According to HSE06 ΔSCF on r2SCAN geometries, a Zn atom (neighbours O at 1.97, 1.98, 2.09 and 2.12 Å; nearest metal Zn at 3.03 Å) in low-density a-InGaZnO4 model with ρ = 5.24 g·cm⁻³ (no defects, quench #6) (remark: not checked against measurements; a learned potential made the glass) has a core-level Zn 2p binding-energy shift (relative to its element's mean in the defect-free film) of 0.22 eV.